Rh<sub>2</sub>TaGe [Cmcm, no. 63] was studied in r²SCAN, where its bare plasma frequency ω<sub>pl</sub> equals 3.75 eV, its root-mean-square Fermi velocity equals 5.14 ×10⁵ m/s, its bulk resistivity × electron mean free path equals 18.5 ×10⁻¹⁶ Ω m², its lowest Drude plasma frequency equals 2.37 eV, its largest principal plasma frequency equals 4.60 eV and its electrical resistivity times electron mean free path (ρ·λ) for transport along the best axis equals 12.1 ×10⁻¹⁶ Ω m².
Within r²SCAN, Sc4PtCu2Ag [R-3m] is found to have a bare plasma frequency ω<sub>pl</sub> of 4.31 eV, a root-mean-square Fermi velocity of 4.58 ×10⁵ m/s, a bulk resistivity × electron mean free path of 12.8 ×10⁻¹⁶ Ω m², a lowest Drude plasma frequency of 4.21 eV, a largest principal plasma frequency of 4.36 eV and an electrical resistivity times electron mean free path (ρ·λ) for transport along the best axis of 12.5 ×10⁻¹⁶ Ω m².
LaPdZn<sub>2</sub>Al [Imm2, no. 44] was studied in r²SCAN, where its bare plasma frequency ω<sub>pl</sub> equals 5.11 eV, its root-mean-square Fermi velocity equals 5.38 ×10⁵ m/s, its bulk resistivity × electron mean free path equals 10.8 ×10⁻¹⁶ Ω m², its lowest Drude plasma frequency equals 4.15 eV, its largest principal plasma frequency equals 5.97 eV and its electrical resistivity times electron mean free path (ρ·λ) for transport along the best axis equals 8.08 ×10⁻¹⁶ Ω m².
Pd<sub>8</sub>PtAs<sub>2</sub> [C2/m, no. 12] was studied in r²SCAN, where its bare plasma frequency ω<sub>pl</sub> equals 3.34 eV, its root-mean-square Fermi velocity equals 3.34 ×10⁵ m/s, its bulk resistivity × electron mean free path equals 15.9 ×10⁻¹⁶ Ω m², its lowest Drude plasma frequency equals 2.90 eV, its largest principal plasma frequency equals 3.55 eV and its electrical resistivity times electron mean free path (ρ·λ) for transport along the best axis equals 14.4 ×10⁻¹⁶ Ω m².
TiSb [P6<sub>3</sub>/mmc, no. 194] was studied in r²SCAN, where its bare plasma frequency ω<sub>pl</sub> equals 1.56 eV, its root-mean-square Fermi velocity equals 1.98 ×10⁵ m/s, its bulk resistivity × electron mean free path equals 45.8 ×10⁻¹⁶ Ω m², its lowest Drude plasma frequency equals 0.97 eV, its largest principal plasma frequency equals 1.79 eV and its electrical resistivity times electron mean free path (ρ·λ) for transport along the best axis equals 36.7 ×10⁻¹⁶ Ω m².
Within r²SCAN, Hf<sub>2</sub>PdZn<sub>16</sub> [R3m, no. 160] is found to have a bare plasma frequency ω<sub>pl</sub> of 4.00 eV, a root-mean-square Fermi velocity of 5.89 ×10⁵ m/s, a bulk resistivity × electron mean free path of 19.0 ×10⁻¹⁶ Ω m², a lowest Drude plasma frequency of 3.97 eV, a largest principal plasma frequency of 4.06 eV and an electrical resistivity times electron mean free path (ρ·λ) for transport along the best axis of 18.8 ×10⁻¹⁶ Ω m².
Within r²SCAN, Sc3HfCo8 [R3m] is found to have a bare plasma frequency ω<sub>pl</sub> of 3.02 eV, a root-mean-square Fermi velocity of 2.20 ×10⁵ m/s, a bulk resistivity × electron mean free path of 14.0 ×10⁻¹⁶ Ω m², a lowest Drude plasma frequency of 2.78 eV, a largest principal plasma frequency of 3.14 eV and an electrical resistivity times electron mean free path (ρ·λ) for transport along the best axis of 13.2 ×10⁻¹⁶ Ω m².
Sc4Sb3P [Cmmm] was studied in r²SCAN, where its bare plasma frequency ω<sub>pl</sub> equals 2.42 eV, its root-mean-square Fermi velocity equals 5.93 ×10⁵ m/s, its bulk resistivity × electron mean free path equals 51.3 ×10⁻¹⁶ Ω m², its lowest Drude plasma frequency equals 2.24 eV, its largest principal plasma frequency equals 2.64 eV and its electrical resistivity times electron mean free path (ρ·λ) for transport along the best axis equals 43.7 ×10⁻¹⁶ Ω m².
Within r²SCAN, Y<sub>8</sub>P<sub>4</sub>Se<sub>3</sub>S [R-3m, no. 166] is found to have a bare plasma frequency ω<sub>pl</sub> of 4.35 eV, a root-mean-square Fermi velocity of 7.11 ×10⁵ m/s, a bulk resistivity × electron mean free path of 19.3 ×10⁻¹⁶ Ω m², a lowest Drude plasma frequency of 3.68 eV, a largest principal plasma frequency of 4.65 eV and an electrical resistivity times electron mean free path (ρ·λ) for transport along the best axis of 17.0 ×10⁻¹⁶ Ω m².
La2RhTe [P21/m] was studied in r2SCAN+rVV10, where its bare plasma frequency ω<sub>pl</sub> equals 3.02 eV, its root-mean-square Fermi velocity equals 4.68 ×10⁵ m/s, its bulk resistivity × electron mean free path equals 25.8 ×10⁻¹⁶ Ω m², its lowest Drude plasma frequency equals 2.56 eV, its largest principal plasma frequency equals 3.74 eV and its electrical resistivity times electron mean free path (ρ·λ) for transport along the best axis equals 16.7 ×10⁻¹⁶ Ω m².
CuAuSn<sub>6</sub> [C2/m, no. 12] was studied in r²SCAN, where its bare plasma frequency ω<sub>pl</sub> equals 3.81 eV, its root-mean-square Fermi velocity equals 5.68 ×10⁵ m/s, its bulk resistivity × electron mean free path equals 20.7 ×10⁻¹⁶ Ω m², its lowest Drude plasma frequency equals 3.60 eV, its largest principal plasma frequency equals 3.98 eV and its electrical resistivity times electron mean free path (ρ·λ) for transport along the best axis equals 18.8 ×10⁻¹⁶ Ω m².
Within r²SCAN, Sc<sub>3</sub>Zn<sub>4</sub>Ga<sub>2</sub> [C2/m, no. 12] is found to have a bare plasma frequency ω<sub>pl</sub> of 4.09 eV, a root-mean-square Fermi velocity of 4.90 ×10⁵ m/s, a bulk resistivity × electron mean free path of 15.2 ×10⁻¹⁶ Ω m², a lowest Drude plasma frequency of 3.56 eV, a largest principal plasma frequency of 4.63 eV and an electrical resistivity times electron mean free path (ρ·λ) for transport along the best axis of 12.4 ×10⁻¹⁶ Ω m².
Within r2SCAN+rVV10, NbRuTe [R-3m, no. 166] is found to have a bare plasma frequency ω<sub>pl</sub> of 2.58 eV, a root-mean-square Fermi velocity of 3.07 ×10⁵ m/s, a bulk resistivity × electron mean free path of 23.8 ×10⁻¹⁶ Ω m², a lowest Drude plasma frequency of 0.89 eV, a largest principal plasma frequency of 3.09 eV and an electrical resistivity times electron mean free path (ρ·λ) for transport along the best axis of 16.8 ×10⁻¹⁶ Ω m².
LaIrAuAl<sub>5</sub> [Imm2, no. 44] was studied in r²SCAN, where its bare plasma frequency ω<sub>pl</sub> equals 4.65 eV, its root-mean-square Fermi velocity equals 7.36 ×10⁵ m/s, its bulk resistivity × electron mean free path equals 17.5 ×10⁻¹⁶ Ω m², its lowest Drude plasma frequency equals 4.19 eV, its largest principal plasma frequency equals 4.87 eV and its electrical resistivity times electron mean free path (ρ·λ) for transport along the best axis equals 15.1 ×10⁻¹⁶ Ω m².
Within r²SCAN, Sc<sub>2</sub>Fe [C2/m, no. 12] is found to have a bare plasma frequency ω<sub>pl</sub> of 1.71 eV, a root-mean-square Fermi velocity of 1.72 ×10⁵ m/s, a bulk resistivity × electron mean free path of 32.4 ×10⁻¹⁶ Ω m², a lowest Drude plasma frequency of 1.44 eV, a largest principal plasma frequency of 2.09 eV and an electrical resistivity times electron mean free path (ρ·λ) for transport along the best axis of 24.5 ×10⁻¹⁶ Ω m².
Sc3Hf3MnSb2 [P-62m] was studied in r²SCAN, where its bare plasma frequency ω<sub>pl</sub> equals 1.99 eV, its root-mean-square Fermi velocity equals 1.92 ×10⁵ m/s, its bulk resistivity × electron mean free path equals 27.2 ×10⁻¹⁶ Ω m², its lowest Drude plasma frequency equals 1.55 eV, its largest principal plasma frequency equals 2.67 eV and its electrical resistivity times electron mean free path (ρ·λ) for transport along the best axis equals 16.1 ×10⁻¹⁶ Ω m².
Within r²SCAN, Sr<sub>2</sub>Ir<sub>3</sub>Zn<sub>9</sub> [C2/c, no. 15] is found to have a bare plasma frequency ω<sub>pl</sub> of 2.72 eV, a root-mean-square Fermi velocity of 3.31 ×10⁵ m/s, a bulk resistivity × electron mean free path of 24.4 ×10⁻¹⁶ Ω m², a lowest Drude plasma frequency of 2.70 eV, a largest principal plasma frequency of 2.75 eV and an electrical resistivity times electron mean free path (ρ·λ) for transport along the best axis of 23.7 ×10⁻¹⁶ Ω m².
Sn<sub>4</sub>Sb<sub>3</sub>Se [Cmmm, no. 65] was studied in r2SCAN+rVV10, where its bare plasma frequency ω<sub>pl</sub> equals 6.44 eV, its root-mean-square Fermi velocity equals 11.6 ×10⁵ m/s, its bulk resistivity × electron mean free path equals 14.2 ×10⁻¹⁶ Ω m², its lowest Drude plasma frequency equals 6.24 eV, its largest principal plasma frequency equals 6.80 eV and its electrical resistivity times electron mean free path (ρ·λ) for transport along the best axis equals 13.6 ×10⁻¹⁶ Ω m².
Within r²SCAN, Ti<sub>4</sub>FeCu [P4/mmm, no. 123] is found to have a bare plasma frequency ω<sub>pl</sub> of 3.58 eV, a root-mean-square Fermi velocity of 3.60 ×10⁵ m/s, a bulk resistivity × electron mean free path of 14.4 ×10⁻¹⁶ Ω m², a lowest Drude plasma frequency of 2.40 eV, a largest principal plasma frequency of 4.04 eV and an electrical resistivity times electron mean free path (ρ·λ) for transport along the best axis of 11.0 ×10⁻¹⁶ Ω m².
Sr2Pd3In5 [Cmc21] was studied in r²SCAN, where its bare plasma frequency ω<sub>pl</sub> equals 3.44 eV, its root-mean-square Fermi velocity equals 4.58 ×10⁵ m/s, its bulk resistivity × electron mean free path equals 20.4 ×10⁻¹⁶ Ω m², its lowest Drude plasma frequency equals 2.32 eV, its largest principal plasma frequency equals 4.41 eV and its electrical resistivity times electron mean free path (ρ·λ) for transport along the best axis equals 12.8 ×10⁻¹⁶ Ω m².
Sc<sub>12</sub>TiAl<sub>3</sub> [P4/mmm, no. 123] was studied in r²SCAN, where its bare plasma frequency ω<sub>pl</sub> equals 1.85 eV, its root-mean-square Fermi velocity equals 1.88 ×10⁵ m/s, its bulk resistivity × electron mean free path equals 31.4 ×10⁻¹⁶ Ω m², its lowest Drude plasma frequency equals 1.53 eV, its largest principal plasma frequency equals 1.99 eV and its electrical resistivity times electron mean free path (ρ·λ) for transport along the best axis equals 26.5 ×10⁻¹⁶ Ω m².
Within r²SCAN, RbEu<sub>4</sub>F<sub>10</sub> [I4/mmm, no. 139] is found to have a bare plasma frequency ω<sub>pl</sub> of 0.26 eV, a root-mean-square Fermi velocity of 0.17 ×10⁵ m/s, a bulk resistivity × electron mean free path of 136 ×10⁻¹⁶ Ω m², a lowest Drude plasma frequency of 0.01 eV, a largest principal plasma frequency of 0.31 eV and an electrical resistivity times electron mean free path (ρ·λ) for transport along the best axis of 90.7 ×10⁻¹⁶ Ω m².
Ca4AlGe3 [Pmm2] was studied in r²SCAN, where its bare plasma frequency ω<sub>pl</sub> equals 2.43 eV, its root-mean-square Fermi velocity equals 4.96 ×10⁵ m/s, its bulk resistivity × electron mean free path equals 43.8 ×10⁻¹⁶ Ω m², its lowest Drude plasma frequency equals 0.84 eV, its largest principal plasma frequency equals 3.47 eV and its electrical resistivity times electron mean free path (ρ·λ) for transport along the best axis equals 22.4 ×10⁻¹⁶ Ω m².
ScWMo [Imma, no. 74] was studied in r²SCAN, where its bare plasma frequency ω<sub>pl</sub> equals 5.40 eV, its root-mean-square Fermi velocity equals 4.43 ×10⁵ m/s, its bulk resistivity × electron mean free path equals 8.08 ×10⁻¹⁶ Ω m², its lowest Drude plasma frequency equals 5.29 eV, its largest principal plasma frequency equals 5.54 eV and its electrical resistivity times electron mean free path (ρ·λ) for transport along the best axis equals 7.79 ×10⁻¹⁶ Ω m².